NbS (niobium monosulfide) (space group #164), O-on-S substitution, 1 in 18 | DFT-PBEsol | substitution energy -0.42 eV
Ga<sub>4</sub>BaO<sub>7</sub> (space group #15), S-on-O substitution (site 3 of 4), 1 in 14 | DFT (r2SCAN) | substitution energy 2.15 eV
PtV<sub>7</sub> (space group #229), Fe-on-Pt substitution, 1 in 4 | hybrid DFT (HSE06) | substitution energy 2.25 eV
Ru<sub>4</sub>VSc<sub>3</sub> (space group #166), W-on-vanadium substitution, 1 in 4 | DFT (r2SCAN) | substitution energy 0.05 eV
Mo<sub>8</sub>P<sub>5</sub> (space group #6), C-on-P substitution (site 3 of 5), 1 in 10 | hybrid DFT (HSE06) (remark: doubtful: it includes the strain energy of another functional's geometry) | substitution energy 2.24 eV
Cr3Si-type triniobium aluminide, Ir-on-Nb substitution, 1 in 24 | OFR2 (remark: doubtful: it includes the strain energy of another functional's geometry) | substitution energy -1.49 eV
Au<sub>2</sub>Pd<sub>3</sub>Ca (space group #191), Cd-on-Ca substitution, 1 in 6 | PET-OMAD-S (machine-learned potential) | substitution energy 2.39 eV
ordered Ga<sub>0.5</sub>Al<sub>0.5</sub>As<sub>0.75</sub>Sb<sub>0.25</sub> (space group #156), Si-on-Al substitution (site 2 of 2), 1 in 8 | rVV10 (remark: doubtful: it includes the strain energy of another functional's geometry) | substitution energy 1.63 eV
MgPd5Te (space group P4/mmm), Se substituting for Te, 1 in 4 | SevenNet-l3i5 (machine-learned potential) | substitution energy 0.33 eV
beta-vanadium(V) oxide (space group #11), Pb-on-vanadium substitution (4-fold site), 1 in 8 | vdW-DF2 (remark: doubtful: it includes the strain energy of another functional's geometry) | substitution energy 7.94 eV
L12 AuCu3 (space group Pm-3m), Zn substituting for Au, 1 in 8 | DFT (r2SCAN) | substitution energy 0.04 eV
ordered In<sub>0.75</sub>Al<sub>0.25</sub>Sb (space group #8), Sn-on-Sb substitution (site 7 of 8), 1 in 16 | hybrid DFT (HSE06) | substitution energy 1.12 eV
tellurantimony (antimony(III) telluride), Be-on-Sb substitution, 1 in 14 | PET-OMat-S+D3(BJ) (machine-learned potential) | substitution energy 0.52 eV
L12 NbRu3 (space group Pm-3m), Lu substituting for Nb, 1 in 8 | r2SCAN+SOC (remark: doubtful) | substitution energy 0.86 eV
cubic FeBaO<sub>3</sub> (space group #221), Ta-on-Ba substitution, 1 in 8 | AM05 (remark: doubtful: it includes the strain energy of another functional's geometry) | substitution energy 0.49 eV
W<sub>2</sub>BaO<sub>6</sub> (space group #12), Cs-on-Ba substitution, 1 in 4 | r2SCAN+rVV10+SOC (remark: doubtful: it includes the strain energy of another functional's geometry) | substitution energy 4.48 eV
ZnRhHfSc (space group #216), Ni-on-Rh substitution, 1 in 8 | DFT (r2SCAN) | substitution energy 1.08 eV
Pb7S4Se3 (space group P1), Te substituting for Se (site 2 of 3), 1 in 6 | r2SCAN+rVV10 | substitution energy 0.76 eV
Pt<sub>2</sub>TiS<sub>5</sub>Se (space group #156), P-on-Se substitution, 1 in 4 | mBEEF (remark: doubtful: it includes the strain energy of another functional's geometry) | substitution energy 2.19 eV
ordered Hg<sub>0.25</sub>Zn<sub>0.75</sub>Se<sub>0.5</sub>Te<sub>0.5</sub> (space group #156), In-on-Zn substitution (next to 4 Se), 1 in 12 | MS-B86bl (remark: doubtful: it includes the strain energy of another functional's geometry) | substitution energy 0.84 eV
ordered In<sub>0.625</sub>Al<sub>0.375</sub>P<sub>0.625</sub>As<sub>0.375</sub> (space group #156), Te-on-As substitution (site 1 of 3), 1 in 9 | hybrid DFT (HSE06) (remark: doubtful: it includes the strain energy of another functional's geometry) | substitution energy 1.16 eV
Sn<sub>2</sub>CdPb<sub>3</sub>Se<sub>6</sub> (space group #1), Li-on-Pb substitution (site 1 of 3), 1 in 6 | rev-vdW-DF2 (remark: doubtful: it includes the strain energy of another functional's geometry) | substitution energy -0.48 eV
CaZnAsCl, S substituting for Cl in a sheet, 1 in 8 | DFT (LDA) (remark: doubtful: it includes the strain energy of another functional's geometry) | substitution energy 2.26 eV
InPt<sub>2</sub>Ba<sub>5</sub> (space group #69), Zn-on-In substitution, 1 in 4 | optB88-vdW (remark: doubtful: it includes the strain energy of another functional's geometry) | substitution energy 0.67 eV